Simulation summary

r2SCAN meta-GGA run on cubic ruthenium aluminide (RuAl) (Pm-3m), free-standing [110] nanowire (d = 1.52 nm), 58 atoms per repeat, as Al29Ru29 (remark: this method missed its lab check on elements' work functions; magnetic here, unlike the bulk, perhaps spuriously) finished: WF = 4.33 eV
RPBE on rescaled r²SCAN geometries run on hexagonal tungsten carbide (WC) (P-6m2), freestanding 1.28-nm-thick (0001)-oriented thin film, 9 atomic layers, both faces W-terminated (remark: this method missed its lab check on elements' work functions) finished: WF = 4.84 eV
r2SCAN meta-GGA run on cubic iridium (Ir) (Fm-3m), free-standing [111] nanowire (d = 0.92 nm), 31 atoms per repeat (remark: this method missed its lab check on elements' work functions; magnetic here, unlike the bulk, perhaps spuriously) finished: WF = 5.09 eV
r²SCAN+rVV10 run on coherent epitaxial Mo layer on a one-monolayer-thick MoS2 sheet, 2 monolayers finished: workfunction = 3.76 eV, minimum first-layer–substrate S distance = 2.55 angstrom, QTAIM (Bader) charge per atom of the first layer = 0.22 e, top-layer spin magnetic moment per atom (Hirshfeld, absolute value) = 0.00 μ_B, ε_d − E_F (top layer) = 0.03 eV
RPBE on rescaled r²SCAN geometries run on tetragonal molybdenum disilicide (MoSi2) (I4/mmm), freestanding 1.81-nm-thick (110)-oriented thin film, 8 atomic layers, with 5.6 N atoms/nm² adsorbed in an ordered layer on the top face (remark: this method missed its lab check on elements' work functions) finished: mean work function φ (upper and lower surfaces) = 4.40 eV
rev-vdW-DF2 run on C2H5(ads) on RhAl(110), mixed Al–Rh termination, 1.01 nm² cell finished: φ (coverage 7.9 nm⁻²) = 4.04 eV, average net Bader charge on each adsorbate at 7.9 nm^-2 = -0.29 e, φ (coverage 8.9 nm⁻²) = 4.23 eV, average net Bader charge on each adsorbate at 8.9 nm^-2 = -0.48 e
rev-vdW-DF2 run on an adlayer of atomic P on Ni-terminated δ-Ni2Si(100) (axes b < a < c), 1.05 nm² cell finished: φ (coverage 7.6 nm⁻²) = 5.11 eV, average net Bader charge on each adsorbate at 7.6 nm^-2 = -0.18 e, φ (coverage 9.6 nm⁻²) = 5.18 eV, average net Bader charge on each adsorbate at 9.6 nm^-2 = -0.12 e, φ (coverage 13.4 nm⁻²) = 4.88 eV, average net Bader charge on each adsorbate at 13.4 nm^-2 = -0.12 e
rev-vdW-DF2 run on atomic silicon overlayer on the ruthenium (10-15) surface, 1.35 nm² cell finished: φ (coverage 7.4 nm⁻²) = 4.97 eV, average net Bader charge on each adsorbate at 7.4 nm^-2 = 0.30 e, φ (coverage 8.9 nm⁻²) = 4.94 eV, average net Bader charge on each adsorbate at 8.9 nm^-2 = 0.30 e, φ (coverage 11.8 nm⁻²) = 4.99 eV, average net Bader charge on each adsorbate at 11.8 nm^-2 = 0.27 e